First-principles data

We ran PET-OMat-S (machine-learned potential) on a neutral B interstitial in ZrTaSi (P4/nmm) (24-atom cell, from the pure elements) and found that its formation enthalpy is 0.87 eV.

We ran MACE-MPA-0 (machine-learned potential) on the neutral V_Zr defect in rhombohedral Zr-Ir-Co compound Zr2IrCo3 (R-3m) (24-atom supercell, referenced to the pure elements) and found that its formation enthalpy is 2.33 eV.

We ran r2SCAN+SOC on a neutral Pd vacancy in Mg10LaPd2 (P-1) (26-atom cell, from the pure elements) (remark: doubtful: it includes the strain energy of another functional's geometry) and found that its formation enthalpy is 2.49 eV.

When the neutral V_Co defect (next to 4 Al and 4 Ti) in tetragonal Ti-Co-Al compound Ti2Co3Al (P4/mmm) (24-atom supercell, referenced to the pure elements) is calculated with GGA-PBEsol, the formation enthalpy is 1.47 eV.

We ran MS-PBEl on the neutral V_Zr defect (site 3 of 3) in monoclinic zirconium niobium nitride (Zr3Nb4N7) (Cm) (42-atom supercell, referenced to the pure elements) (remark: doubtful: it includes the strain energy of another functional's geometry) and found that its formation enthalpy is 1.79 eV.

When the neutral Si_Te defect in a sheet of Si2Te (supercell size: 24 atoms, chemical potential limit: Si-rich) is calculated with WC (remark: doubtful: it includes the strain energy of another functional's geometry), the formation enthalpy is 1.22 eV.

When the neutral V_N defect (5-fold site) in monoclinic Zr2N2O (C2/m) (30-atom supercell, referenced to the pure elements) is calculated with r2SCAN+rVV10, the formation enthalpy is 4.08 eV.

We ran PET-OMat-S (machine-learned potential) on the neutral Au_i defect in trigonal Sr-Au-Ag-Zn compound SrAu2AgZn2 (P-3m1) (36-atom supercell, referenced to the pure elements) and found that its formation enthalpy is 0.50 eV.

When the neutral Ni_Sc defect in Heusler GaNi2Sc (32-atom supercell, referenced to the pure elements) is calculated with DFT-LDA (remark: doubtful: it includes the strain energy of another functional's geometry), the formation enthalpy is 1.94 eV.

When the neutral H_i defect in rhombohedral SnGe4Si9 (R3m) (42-atom supercell, referenced to the pure elements) is calculated with DFT-LDA (remark: doubtful: it includes the strain energy of another functional's geometry), the formation enthalpy is 1.13 eV.

We ran DFT-LDA on the neutral V_K defect in rhombohedral potassium thallium chloride (KTlCl2) (R-3m) (28-atom supercell, referenced to the pure elements) (remark: doubtful: it includes the strain energy of another functional's geometry) and found that its formation enthalpy is 4.65 eV.

We ran HSE06 hybrid DFT on the neutral H_i defect in monoclinic indium chromium gallium fluoride (InCrGaF6) (C2) (27-atom supercell, referenced to the pure elements) and found that its formation enthalpy is 0.86 eV.